DFT results

Q: What does r²SCAN give for the orthorhombic CoGa<sub>2</sub>Al<sub>6</sub> (100) surface (Immm) (d<sub>slab</sub> = 8.2 Å) (remark: doubtful)?
A: The density of states within about 0.2 eV of the Fermi level is 0.373 states/eV per atom.